{"compound": "C on Si's site with added H near the interface of nitrided SiO2 on 4H-SiC(11-20)", "system": "6.8 Å into the 4H-SiC from interface 1", "method": "TASK", "remark": "one site in one model; shallow levels aren't counted; the passivant doesn't stay bonded at the defect", "favoured charge state with the Fermi energy at the 4H-SiC VBM [e]": 1, "q(E_F = E_C), 4H-SiC [e]": -1}